* Al on Hf's site near the interface of monoclinic HfO2(001) on amorphous SiO2, 0.6 Å into monoclinic HfO₂ from interface 2, site bonded to 7 O: TASK (remark: one site in one model; one charge is only metastable; involves a charge at which the stack's own anions bond to each other; the same calculation in HSE06 missed its lab check) CTL (+1/0) relative to the m-HfO₂ VBM -0.04 eV